Simulation summary

thermal ALD of Ru on Ru(0001) from Ru(C6H6)(chd), then N2O (doses: 10 Pa for 2 s then 100 Pa for 10 s, with 5 s purges, chd: 1,3-cyclohexadiene) was studied in a mean-field microkinetic model on RPBE//rev-vdW-DF2 (worse than guessing on published processes) (remark: this model missed its lab check; the model has no sink for the precursor's carbon, so any that stays limits growth; no growth of Ru; that may be false, as this functional puts deposition too far uphill), where its net Ru growth per cycle (100 °C) equals 0.00 atoms/nm², its net Ru growth per cycle (200 °C) equals 0.00 atoms/nm², its net Ru growth per cycle (300 °C) equals 0.00 atoms/nm² and its net Ru growth per cycle (400 °C) equals -0.013 atoms/nm². the bond scission of adsorbed SiH3SiH2SiH2 that gives SiH2SiH2* and SiH3* on Si-terminated WSi2(112) with the tetragonal crystal structure was studied in optB88-vdW//rev-vdW-DF2 (remark: the same calculation in rev-vdW-DF2 missed its lab check), where its activation barrier from the adsorbed reactant equals 0.80 eV. Au incorporated on the Hf sublattice in monoclinic HfO2 (total spin moment of 0 μB in the -1 charge state and 1 μB in the -2 charge state) was studied in HSE (remark: the host also self-traps holes; such barriers missed their lab check, and real ones can be far lower), where its classical capture barrier from the configuration-coordinate curves (hole capture at charge -2) equals 1.02 eV and its Marcus capture barrier (hole capture at charge -2) equals 0.76 eV. an isolated neutral Be–Mo atom pair (lowest electronic state obtained, classical binary collision, repulsive part of the potential only, energy in the centre-of-mass frame) was studied in scalar-relativistic r2SCAN (remark: not checked against measurements), where its momentum-transfer cross section (at 100 eV) equals 2.21 Å², its momentum-transfer cross section (at 300 eV) equals 1.20 Å², its momentum-transfer cross section (at 1000 eV) equals 0.532 Å² and its momentum-transfer cross section (at 3000 eV) equals 0.216 Å². A vacancy of C next to a vacancy of Si in 3C-SiC (F-43m) (3C polytype, charge 0, spin 1, about C3v symmetry) was studied in DD-PBE0 on HSE06 geometries, where its net spin on all the C atoms equals 1.88 electrons and its net spin on all the Si atoms equals 0.12 electrons. The reaction Si-H* + Si2H6 → Si-SiH3* + SiH4 (ligand exchange on a hydrogen-ended surface) on Si(100)-(2×1), with one H on each dimer atom (1.18 nm² cell) was studied in HSE06-D3(BJ)//r2SCAN+rVV10 (remark: not checked against measurements), where its activation barrier (from the adsorbed state) equals 2.25 eV, its transition-state energy (relative to the separated reactants) equals 1.71 eV, its reverse barrier (from the adsorbed products) equals 2.33 eV and its overall barrier (largest rise from any state to a later one, desorption included) equals 2.25 eV. Within PBE0-D3(BJ)//ωB97X-D3(BJ), the Cl-loss channel forming TiFCl⁻ in DEA to gaseous TiFCl2 (remark: not checked against measurements; a ground state's spin is unsure) is found to have a thermochemical threshold energy at 0 K of 3.64 eV. Within transition-state theory on rev-vdW-DF2//r2SCAN+rVV10, tetrakis(dimethylamido)hafnium adsorbed on a full inhibitor layer of aniline (bound by aniline → aniline*; 1.8 per nm²), less one molecule per cell, on pristine Pt(111) (cell footprint 1.67 nm², gas pressure set to 10 Pa) (remark: not checked against measurements; with estimated vibrations) is found to have a log10 of the equilibrium fractional coverage by the intact molecule, ignoring reactions (250 °C) of -0.3. Within transition-state theory on optB88-vdW//r2SCAN+rVV10, the reaction BuSH → SBu* + H* (by S-H scission, opening one of the surface's Si-O bonds; BuSH = butanethiol) on amorphous SiO2 film surface with an areal OH density of 4.1/nm² (cell footprint 1.45 nm², gas pressure set to 10 Pa) (remark: r2SCAN+rVV10 missed its lab check on sticking probabilities; a lower path may exist; one patch of a glass that a learned potential made; the slab has a lower form; with estimated vibrations) is found to have a log10 of the rate constant of the reaction from the adsorbed state in s⁻¹ (250 °C) of -2.7. Within r2SCAN on r2SCAN+rVV10 geometries, a surface W atom (bonded to H and 10 W, and to Ge of the adsorbate; level with the adsorbate-free surface's top heavy atom; one of 3 alike) beside reacted GeH4 (split into GeH (on W) and 3 × H (on W)) on bare W(110) (coverage 0.88 per nm²) (remark: other products may be lower) is found to have a Bader charge of W (ground state) of 0.16 e, a Bader charge of W (with the core hole, counting its charge) of -0.45 e and a range of the initial-state W 4f7/2 shifts over the like atoms (highest less lowest) of 0.13 eV. substitutional Te on the S site in freestanding 1T-HfS2 monolayer was studied in HSE, where its most stable charge with Fermi level in mid gap equals 0.00 e, its highest stable charge equals 2 e and its lowest stable charge equals 0.00 e. gaseous MoCpMe(CO)⁻ (doublet, anion of: carbonyl(cyclopentadienyl)(methyl)molybdenum) was studied in ωB97X-D3(BJ), where its Hirshfeld charge on the Mo atom equals 0.32 e, its Hirshfeld charge on the cyclopentadienyl ligand equals -0.43 e, its Hirshfeld charge on the methyl ligand equals -0.40 e, its Hirshfeld charge on the carbonyl ligand equals -0.49 e, its Hirshfeld spin population on the Mo atom equals 0.86 and its Hirshfeld spin population on the cyclopentadienyl ligand equals 0.12. Within PBEsol on r2SCAN+rVV10 geometries, ferroelectric orthorhombic (Pca2_1) Hf0.5Zr0.5O2(001) sandwiched between NbN(110) electrodes under short-circuit conditions (NaCl-type NbN strained onto a cation-ordered film of 8 cation planes, sharp-interface monodomain model, polarization relative to the cubic CaF₂-type structure) (remark: the same calculation in HSE06 missed its lab check) is found to have an electron barrier (interface that the polarization points away from) of 1.57 eV, an electron barrier (interface that the polarization points toward) of 0.34 eV, a hole barrier (interface that the polarization points away from) of 2.46 eV and a hole barrier (interface that the polarization points toward) of 3.69 eV. SiI3N(CH3)2(ads) → SiI2N(CH3)2(ads) + I(ads) on Si-terminated C54-phase TiSi2(111) was studied in optB88-vdW//rev-vdW-DF2 (remark: the same calculation in rev-vdW-DF2 missed its lab check), where its activation barrier from the adsorbed reactant equals 0.29 eV and its energy of the transition state relative to the gas-phase reactant equals -0.72 eV. Within B2GP-PLYP-D3(BJ)//ωB97X-D3(BJ), gaseous MeSO3H (name: methanesulfonic acid) is found to have a vertical ionization energy of 11.93 eV and an adiabatic ionization energy of 10.90 eV. Within PBE0-D3(BJ)//ωB97X-D3(BJ), the gas-phase dissociation Ti(OH) → Ti + OH (remark: not checked against measurements; a ground state's spin is unsure) is found to have a bond dissociation energy at 0 K of 4.70 eV.